First-principles data

formula; space group; functional; result
Ga₂OSe₂; R-3m, no. 166; hybrid DFT (HSE06); "calculated least direct gap 2.80 eV; calculated band gap with spin-orbit coupling 2.66 eV"
Nb₄Fe₅Ni₂Si(20-1) slab; C2/m, no. 12; DFT (r2SCAN); surface energy 2.6 J/m2